Computed values

formula	symmetry	system	theory	remark	result
ZrTaFeAl3	R3m	-	AM05	-	density of states within about 0.2 eV of the Fermi level 0.866 states/eV per atom; spin polarisation near the Fermi level -11.00 %; largest spin moment on one atom 1.602 μB
monoclinic GaIn3As4	No. 10	pressurized to 1.5 GPa	DFT (PBEsol)	without LO-TO splitting	highest zone-center phonon 197 cm-1
tetragonal GePdNi2Si2	No. 99	-	WC	-	formation energy -0.34 eV/atom
tetragonal SrFe2SiP	No. 107	-	MACE-MPA-0 (machine-learned potential)	without LO-TO splitting	highest zone-center phonon 365 cm-1
monoclinic GaAlAs2	No. 10	-	PET-OMAD-S (machine-learned potential)	without LO-TO splitting	highest zone-center phonon 384 cm-1
tetragonal ScNi2P2	No. 139	-	PET-OMat-S (machine-learned potential)	-	volume 13.1 Å³/atom
monoclinic LuTaS4	No. 15	uniaxial strain ∥ [001]: +1.5%, transverse dimensions constant	DFT (PBEsol)	without LO-TO splitting	highest zone-center phonon 426 cm-1
Bi2VSbO8	I-4	at 5 GPa	AM05	-	volume 12.9 Å³/atom